Simulation summary

Calculations on MnPdNi4 [P4mm] with r2SCAN meta-GGA yield a K_0 of 185 GPa.
With MACE-MPA-0+D3(BJ) (machine-learned potential), we obtain for ScAuSnS4 [Imma] a K_0 of 92 GPa.
With PET-OMAD-S+D3(BJ) (machine-learned potential), we obtain for Cd4Se2STe [Cm] a K_0 of 54 GPa.
Calculations on Sc₅Sb₃S [P6₃/mcm] with MACE-MPA-0 (machine-learned potential) yield a K_0 of 87 GPa.